When the (110) surface of PdF2 (space group Pa-3) (ending in half a plane of Pd2F2 over F, from the bulk band edges) is calculated with r²SCAN, the electron affinity is 6.00 eV. When S on Cl's site in Rb2PtCl6 (space group Fm-3m) is calculated with r²SCAN+rVV10 with HSE06 band edges, the unpaired electrons (charge +1) is 2, the unpaired electrons (charge 0) is 1 and the unpaired electrons (charge -1) is 0.00. When the (100) surface of Zr3Pd4Bi2Sb2 (space group I-42m) (ending in 2 Pd over Zr3Bi2Sb2) is calculated with r²SCAN, the surface energy is 1.25 J/m2. We ran HSE on Al on Si's site next to interstitial Cu in alpha-quartz SiO2 (space group P3221) and found that its net spin moment (charge +1) is 1 μB and its net spin moment (charge 0) is 0 μB. We ran r²SCAN on a random mixed crystal of Ta₀.₅Ho₀.₅B₂ (space group P6/mmm) and found that its volume is 10.2 Å³/atom. We ran HSE on BaGd₂O₄(111) surface (space group Fd3̄m) (terminated by half a layer of Gd, with Ba beneath, from the bulk band edges) and found that its electron affinity is -1.87 eV. When a (100)-oriented surface of calcium ferrate(IV) (CaFeO₃) (space group Pnma) (terminated by 2 O, with Ca beneath) is calculated with r²SCAN, the outer atoms move out from slab middle (O) is -0.16 Å. When V(Zn) in Cu₂ZnSiTeS₃ (space group Cm) is calculated with r²SCAN with HSE06 band edges, the transition level above valence band (0/-1) is 0.12 eV, the transition level below conduction band (0/-1) is 1.73 eV, the transition level above valence band (-1/-2) is 0.53 eV and the transition level below conduction band (-1/-2) is 1.31 eV.